Computed values

Formula	Symmetry	Theory	Compression modulus [GPa]
orthorhombic NiCoFe<sub>2</sub>	#47	MACE-MPA-0 (machine-learned potential)	147